With PBEsol, we obtain for GeTa (P2_13) an elastic shear modulus of 99 GPa and an elastic modulus (E) of 252 GPa.
Calculations on EuMgPd (Pnma) with r²SCAN+rVV10 yield an elastic shear modulus of 24 GPa and an elastic modulus (E) of 62 GPa.
With r²SCAN+rVV10, we obtain for La3Sb5Zr (P6_3/mcm) an elastic shear modulus of 38 GPa and an elastic modulus (E) of 95 GPa.
Calculations on Al4Ge2Mn13O28Sb2 (C2/m) with r²SCAN+U yield an elastic shear modulus of 53 GPa and an elastic modulus (E) of 142 GPa.
With r2SCAN, we obtain for Rb2SiSb2 (Ibam) an elastic shear modulus of 8 GPa and an elastic modulus (E) of 20 GPa.
Calculations on MgO4Te (P2/c) with r²SCAN+rVV10 yield an elastic shear modulus of 88 GPa and an elastic modulus (E) of 219 GPa.
With r2SCAN, we obtain for LiNb7O12 (P21/c) an elastic shear modulus of 60 GPa and an elastic modulus (E) of 160 GPa.
Calculations on Hf4N2Ni (Cmcm) with r2SCAN yield an elastic shear modulus of 125 GPa and an elastic modulus (E) of 311 GPa.
Calculations on C11b PdZr2 with PBEsol yield an elastic shear modulus of 52 GPa and an elastic modulus (E) of 139 GPa.
With r2SCAN, we obtain for CoSiTa (Pnma) an elastic shear modulus of 150 GPa and an elastic modulus (E) of 376 GPa.
With r2SCAN, we obtain for Mg2Si2Sm (P4/mmm) an elastic shear modulus of 53 GPa and an elastic modulus (E) of 127 GPa.
With r2SCAN, we obtain for Sc2SiTe (R-3m) an elastic shear modulus of 44 GPa and an elastic modulus (E) of 110 GPa.
With r²SCAN+rVV10, we obtain for Hf3Si (P4_2/n) an elastic shear modulus of 74 GPa and an elastic modulus (E) of 189 GPa.
With r2SCAN, we obtain for SrHfSb2 (R-3m) an elastic shear modulus of 34 GPa and an elastic modulus (E) of 86 GPa.
Calculations on Al2Co15Pr2 (R-3m) with r2SCAN yield an elastic shear modulus of 52 GPa and an elastic modulus (E) of 140 GPa.
Calculations on CeNi4Zn (P-6m2) with r²SCAN+rVV10 yield an elastic shear modulus of 66 GPa and an elastic modulus (E) of 172 GPa.